| Compound | Space group | Case | Theory | Remark | Result | experiment |
|---|---|---|---|---|---|---|
| rhombohedral GdLuO3 | R-3 | - | HSE06 hybrid DFT | - | formation enthalpy -3.56 eV/atom | - |
| RbKSi6As6 | Cm | - | r²SCAN+rVV10 | - | B0 30 GPa | - |
| monoclinic AgBiS2 | C2/c | - | r2SCAN meta-GGA | - | formation enthalpy -0.31 eV/atom | AgBiS2 (phase not stated): formation enthalpy -0.3073 eV/atom (298 K, EMF) |
| Zr2N2S | P-3m1 | (01-13) surface | r2SCAN meta-GGA | - | surface energy per unit area 1.32 J/m² | - |
| Ti2V2O9 | C2/c | - | r2SCAN meta-GGA | - | shear modulus 83 GPa; E-modulus 211 GPa | - |
| MgCu2Zn | Fm-3m | - | r²SCAN, Reuss's bound at 300 K | - | Reuss bulk modulus KR at 300 K (r2SCAN) 93.4 GPa | - |
| MgCd2As2 | I41/acd | temperature: 300 | r²SCAN+rVV10 | - | κL along c at 300 K (r2SCAN-BTE) 0.82 W/(m·K) | - |
| tetragonal AgCu2Se4V | P-42m | - | HSE06 hybrid DFT | - | computed minimum direct band gap 1.93 eV | - |
| tetragonal H4NO3W | P-4m2 | (112)-oriented surface | r2SCAN meta-GGA | - | vacuum work function 3.59 eV | - |
| Gd3Al5O12 | Ia-3d | - | r2SCAN meta-GGA | the magnetic order is undecided | maximum on-site magnetic moment 6.87 μB; magnetisation μ0M 0.00 T; magnetic energy difference ΔE = E_other − EFM (lowest-energy other order) -1 meV per magnetic atom | - |
| orthorhombic CuInS2 | Cmmm | - | r2SCAN meta-GGA | - | magnetic moment per atom 0.00 Bohr magnetons per atom | - |
| orthorhombic AlB4Sc | Cmmm | - | r2SCAN meta-GGA | - | shear modulus 156 GPa; E-modulus 368 GPa | - |